First-principles data

Hf₂TiVO₈ (Imm2) by r2SCAN (remark: doubtful: the cell and its end members may not have kept one structure) → E_mix (ref. HfVO₄ and HfTiO₄, both I41md) 6.310 meV atom⁻¹